Computed values

[PBEsol ΔSCF on r2SCAN+rVV10 geometries] hydroxylated monoclinic ZrO2(-111), with 4.5 bridging OH per nm², C atom (bonded to 3 H and C) of intact adsorbed acetic acid, coverage 0.75 per nm² (remark: not checked against measurements; at best metastable, as a reacted form is lower; a bond of the surface opens): C 1s CLS vs. the C site with 3 H and one C as bonded neighbors in gas-phase AcOH = -1.34 eV
[HSE06 ΔSCF on r2SCAN+rVV10 geometries] bare AlN(10-10), C atom (bonded to H and 2 C; one of 5 alike) of intact adsorbed aniline, coverage 1.08 per nm² (remark: not checked against measurements): core-level C 1s binding-energy shift (relative to C bonded to H and 2 C in gaseous aniline, 1.39 and 1.40 Å from its heavy neighbours) = 0.50 eV
[r2SCAN ΔSCF on r2SCAN+rVV10 geometries] α-cristobalite SiO₂(101) with 4.9 Q³ silanols/nm², C atom (in C12H29HfN3; bonded to 2 H, N and C; one of 5 alike) of the adsorbed product of the step O-Hf(NEt2)3* + H → O-Hf(NEt2)2(NEtCHMe)* + H2 (earlier: Hf(NEt2)4 binds at O-H and loses NEt2 as HNEt2), θ = 0.61 nm⁻² (remark: not checked against measurements; the product may have lower forms): core-level C 1s binding-energy shift (relative to C bonded to 2 H, N and C in gaseous Hf(NEt2)4) = 0.12 eV, initial-state part of the C 1s shift (relative to C bonded to 2 H, N and C in gaseous Hf(NEt2)4) = 0.55 eV, final-state (screening) part of the C 1s shift (relative to C bonded to 2 H, N and C in gaseous Hf(NEt2)4) = -0.43 eV
[PBEsol ΔSCF on r2SCAN+rVV10 geometries] amorphous Si2N2O with 1.7 NH2, 3.4 OH and 3.4 NH per nm², C atom (in C2H4O; bonded to 3 H and C) of reacted MeCHO (turned into C2H6NO (with NH2 from the slab, on Si)), θ = 0.85 nm⁻² (remark: not checked against measurements; one small patch, and a learned potential made the glass; the surface is metastable, as it has a lower form; other products may be lower): core-level C 1s binding-energy shift (relative to C bonded to 3 H and C in gaseous MeCHO) = -1.36 eV
[r2SCAN ΔSCF on r2SCAN+rVV10 geometries] adsorbate-free Rh(111), C atom (bonded to H and 2 C) of intact adsorbed MgCp2, θ = 1.01 nm⁻² (remark: not checked against measurements; partly dissociated, with a bond stretched by over 18%; at best metastable, as a reacted form is lower): core-level C 1s binding-energy shift (relative to C bonded to H, 2 C and Mg in gaseous MgCp2, after adding the adsorbate-free surface's work function) = -0.86 eV, initial-state part of the C 1s shift (relative to C bonded to H, 2 C and Mg in gaseous MgCp2, after adding the adsorbate-free surface's work function) = 2.02 eV, final-state (screening) part of the C 1s shift (relative to C bonded to H, 2 C and Mg in gaseous MgCp2, after adding the adsorbate-free surface's work function) = -2.88 eV
[r2SCAN ΔSCF on r2SCAN+rVV10 geometries] OH-terminated amorphous Al₂O₃ (7.2 OH nm⁻²), C atom (bonded to H and 2 N; one of 2 alike) of intact adsorbed 1,2,4-triazole, θ = 0.90 nm⁻² (remark: not checked against measurements; one small patch, and a learned potential made the glass; the surface is metastable, as it has a lower form; less sure, as electrons probably drifted into a level that the hole pulls down): core-level C 1s binding-energy shift (relative to C bonded to H and 2 N in gaseous triazole, 1.32 and 1.36 Å from its heavy neighbours) = -0.02 eV, final-state (screening) part of the C 1s shift (relative to C bonded to H and 2 N in gaseous triazole, 1.32 and 1.36 Å from its heavy neighbours) = -1.06 eV
[PBEsol ΔSCF on r2SCAN+rVV10 geometries] adsorbate-free Mo(110), C atom (bonded to H, C and S, and to Mo of the surface) of intact adsorbed thiophene, θ = 0.89 nm⁻² (remark: not checked against measurements; at best metastable, as a reacted form is lower): core-level C 1s binding-energy shift (relative to C bonded to H, C and S in gaseous thiophene, after adding the adsorbate-free surface's work function) = -1.79 eV
[PBEsol ΔSCF on r2SCAN+rVV10 geometries] bare, unpassivated (1̄11) surface of the monoclinic polymorph of HfO₂, C atom (in C3H8N; bonded to 3 H and N) of the adsorbed product of the step Hf(NEtMe)4 → Hf(NEtMe)3* + NEtMe*, θ = 0.76 nm⁻² (remark: not checked against measurements; the product may have lower forms): C 1s core-level shift relative to C bonded to 3 H and one N in gas-phase Hf(NEtMe)4 = -0.61 eV
[PBEsol ΔSCF on r2SCAN+rVV10 geometries] adsorbate-free Ir(111), C atom (bonded to 2 H and 2 C; C-C 1.52 Å) of intact adsorbed BuSH, θ = 0.98 nm⁻² (remark: not checked against measurements): core-level C 1s binding-energy shift (relative to C bonded to 2 H and 2 C in gaseous BuSH, 1.52 and 1.53 Å from its heavy neighbours, after adding the adsorbate-free surface's work function) = -0.76 eV
[PBEsol ΔSCF on r2SCAN+rVV10 geometries] Ru(0001), with a quarter layer of O in hcp hollows (2×2), C atom (in C2H6NSi; bonded to 3 H and N; one of 2 alike) of reacted SiH3(NMe2) (split into C2H7NSi (on Ru) and 2 × H (on Ru)), coverage 0.99 per nm² (remark: not checked against measurements; other products may be lower; the hole is probably overscreened in this small cell): core-level C 1s binding-energy shift (relative to C bonded to 3 H and N in gaseous SiH3(NMe2), after adding the adsorbate-free surface's work function) = -0.35 eV
[HSE06 ΔSCF on r2SCAN+rVV10 geometries] dimerized Si(100) (2×1) with a monolayer of H, one on each dimer atom, C atom (in C5H13O2Si; bonded to 3 H and C) of the adsorbed product of the step Si-H* + Si(nPr)(OMe)3 → Si-Si(nPr)(OMe)2* + MeOH, θ = 0.85 nm⁻² (remark: not checked against measurements; the product may have lower forms): core-level C 1s binding-energy shift (relative to C bonded to 3 H and C in gaseous Si(nPr)(OMe)3) = -0.82 eV
[r2SCAN ΔSCF on r2SCAN+rVV10 geometries] adsorbate-free W(110), C atom (bonded to 3 F and C; C-F 1.33 to 1.39 Å, C-C 1.50 Å) of intact adsorbed hexafluoroacetylacetone (enol), θ = 0.88 nm⁻² (remark: not checked against measurements): core-level C 1s binding-energy shift (relative to C bonded to 3 F and C in gaseous Hhfac, 1.34, 1.34, 1.34 and 1.52 Å from its heavy neighbours, after adding the adsorbate-free surface's work function) = -2.48 eV, initial-state part of the C 1s shift (relative to C bonded to 3 F and C in gaseous Hhfac, 1.34, 1.34, 1.34 and 1.52 Å from its heavy neighbours, after adding the adsorbate-free surface's work function) = 0.00 eV, final-state (screening) part of the C 1s shift (relative to C bonded to 3 F and C in gaseous Hhfac, 1.34, 1.34, 1.34 and 1.52 Å from its heavy neighbours, after adding the adsorbate-free surface's work function) = -2.48 eV
[r2SCAN ΔSCF on r2SCAN+rVV10 geometries] amorphous Si₃N₄ slab terminated by NH₂ (4.3 nm⁻²) and NH (4.3 nm⁻²), C atom (in C4F5; bonded to F and C, and to N of the surface) of reacted hexafluorobutadiene (split into C4F5 (on N) and F (on Si)), θ = 0.86 nm⁻² (remark: not checked against measurements; one small patch, and a learned potential made the glass; the surface is metastable, as it has a lower form; other products may be lower): C 1s CLS vs. the C site with 2 F and one C as bonded neighbors in gas-phase C₄F₆ = -4.00 eV, initial-state C 1s CLS vs. C with 2 F and one C as nearest neighbors in C₄F₆ vapor = -2.71 eV, ΔBE_final-state(C 1s) vs. C bonded to 2 F and C in C₄F₆(g) = -1.29 eV
[HSE06 ΔSCF on r2SCAN geometries] 4H-SiC [P63mc], P on Si's site next to a vacancy of Si, 4H polytype, charge -3, on the Si site with 4 C at 1.88 to 1.89 Å and the Si site with 4 C at 1.89 to 1.90 Å, atom: C with 3 Si at 1.77 Å, 2.1 Å from the defect (remark: such values missed their lab check): C 1s binding energy shift with respect to the corresponding site in the pristine bulk = -3.09 eV, C 1s XPS chemical shift vs. the mean of all carbon sites in the defect-free crystal = -3.12 eV
[r2SCAN ΔSCF on r2SCAN+rVV10 geometries] Si0.5Ge0.5(100)-(2×1), with one H on each dimer atom, C atom (in CH3; bonded to 3 H, and to Si of the surface) of reacted GaMe3 (split into C2H6Ga (on Ge) and CH3 (on Si)), coverage 0.82 per nm² (remark: not checked against measurements; one random arrangement of the alloy; other products may be lower): C 1s XPS chemical shift vs. gas-phase Ga(CH3)3 (C bonded to 3 H and Ga) = -0.51 eV, initial-state part of the C 1s shift (relative to C bonded to 3 H and Ga in gaseous GaMe3) = 1.36 eV, final-state (screening) part of the C 1s shift (relative to C bonded to 3 H and Ga in gaseous GaMe3) = -1.87 eV
[HSE06 ΔSCF on r2SCAN+rVV10 geometries] bare a-InGaZnO₄, C atom (in C6H16NSi; bonded to 3 H and C; one of 4 alike) of reacted SiH3(NiPr2) (split into C6H16NSi (on Ga and O) and H (on Zn)), θ = 0.86 nm⁻² (remark: not checked against measurements; one small patch, and a learned potential made the glass; other products may be lower): C 1s CLS vs. the C site with 3 H and one C as bonded neighbors in gas-phase SiH₃(NiPr₂) = 0.47 eV
[RPBE ΔSCF on r2SCAN+rVV10 geometries] bare CoSi2(111), ending in a Si-Co-Si trilayer, C atom (in C4H10AlO; bonded to 3 H and Al) of reacted AlMe2(OiPr) (split into C4H10AlO (on Co and Si) and CH3 (on Si)), coverage 0.91 per nm² (remark: not checked against measurements; other products may be lower): C 1s XPS chemical shift from C bound to 3 H and one Al in gas-phase (CH3)2AlOCH(CH3)2, with the work function of the surface before adsorption added = -0.70 eV
[RPBE ΔSCF on r2SCAN+rVV10 geometries] pristine NiSi(010) in the Pnma setting with b as the smallest lattice parameter, C atom (in C8H13Pt; bonded to 3 C and Pt) of reacted Pt(MeCp)Me3 (split into C8H13Pt (on Si) and CH3 (on Si)), θ = 0.89 nm⁻² (remark: not checked against measurements; the thin slab distorts; the surface is metastable, as it has a lower form; other products may be lower; a charge-transfer final state, so the main line may lie higher): core-level C 1s binding-energy shift (relative to C bonded to 3 C and Pt in gaseous Pt(MeCp)Me3, after adding the adsorbate-free surface's work function) = -0.84 eV
[PBEsol ΔSCF on r2SCAN+rVV10 geometries] (001)-oriented anatase TiO₂ after surface hydroxylation (4.7 × 10¹⁴ terminal OH groups/cm²), C atom (in C2H6In; bonded to 3 H and In; one of 2 alike) of the adsorbed product of the step O-H* + InMe3 → O-InMe2* + CH4, θ = 0.78 nm⁻² (remark: not checked against measurements; the real surface's full reconstruction is left out; the product may have lower forms): E_B(C 1s) − E_B(C 1s, C bonded to 3 H and In in gas-phase InMe3) = -0.54 eV
[r2SCAN ΔSCF on r2SCAN+rVV10 geometries] hydroxylated (010) face of beta-Ga₂O₃ bearing 5.8 terminal and 5.8 bridging OH groups per square nanometer, C atom (in C2H5S; bonded to 3 H and C) of the adsorbed product of the step OH* + EtSH → SEt* + H2O, θ = 0.73 nm⁻² (remark: not checked against measurements; the product may have lower forms): C 1s core-level shift vs. C bonded to 3 H and C in gaseous EtSH = -1.07 eV, initial-state part of the C 1s shift (relative to C bonded to 3 H and C in gaseous EtSH) = 0.14 eV, final-state (screening) part of the C 1s shift (relative to C bonded to 3 H and C in gaseous EtSH) = -1.21 eV
[r2SCAN ΔSCF on r2SCAN+rVV10 geometries] bare Cu(111), C atom (in C5H5; bonded to H and 2 C, and to Cu of the surface; one of 4 alike) of reacted MgCp2 (split into C5H5Mg (on Cu) and C5H5 (on Cu)), coverage 1.14 per nm² (remark: not checked against measurements; other products may be lower): core-level C 1s binding-energy shift (relative to C bonded to H, 2 C and Mg in gaseous MgCp2, after adding the adsorbate-free surface's work function) = -1.04 eV, initial-state part of the C 1s shift (relative to C bonded to H, 2 C and Mg in gaseous MgCp2, after adding the adsorbate-free surface's work function) = 1.62 eV, final-state (screening) part of the C 1s shift (relative to C bonded to H, 2 C and Mg in gaseous MgCp2, after adding the adsorbate-free surface's work function) = -2.66 eV
[r2SCAN ΔSCF on r2SCAN+rVV10 geometries] bare C54-TiSi2(001), C atom (bonded to 2 C and N) of intact adsorbed aniline, coverage 0.64 per nm² (remark: not checked against measurements; the thin slab distorts; the surface is metastable, as it has a lower form; a bond of the surface opens): core-level C 1s binding-energy shift (relative to C bonded to N and 2 C in gaseous aniline, after adding the adsorbate-free surface's work function) = -1.58 eV, initial-state part of the C 1s shift (relative to C bonded to N and 2 C in gaseous aniline, after adding the adsorbate-free surface's work function) = 1.20 eV, final-state (screening) part of the C 1s shift (relative to C bonded to N and 2 C in gaseous aniline, after adding the adsorbate-free surface's work function) = -2.78 eV